Calculated properties

Within r2SCAN meta-GGA, a neutral O vacancy in SrZrO3 (Pnma) (site 4c at 0.48 0.25 0.57, O-rich) is found to have an unrelaxed defect formation energy of 7.15 eV and a change in net magnetisation of 0.0 Bohr magnetons.
Within r2SCAN+rVV10 with HSE06 band edges, the Sr vacancy in Sr-Mg-Bi compound SrMg₂Bi₂ (P3̄m1, #164) is found to have a (0/−) level relative to the valence band maximum of 0.02 eV, a (0/−) level's depth below the conduction band minimum of 1.10 eV, a (−/2−) level relative to the valence band maximum of 0.08 eV and a (−/2−) level's depth below the conduction band minimum of 1.04 eV.
Within r2SCAN meta-GGA, a dilute Al solute in ScZrN2 (P4/mmm) (remark: it replaces Sc) is found to have a dissolution enthalpy under solute-saturated conditions of 1.67 eV and a solute-induced volume change of -4.5 Å³ per solute atom.
Within HSE06 hybrid DFT, a defect pair of H at an interstitial site and the Zn vacancy in B4 zinc oxide is found to have a net spin moment at charge +1 of 2 Bohr magnetons, a net spin moment at charge 0 of 1 Bohr magnetons and a net spin moment at charge -1 of 0 Bohr magnetons.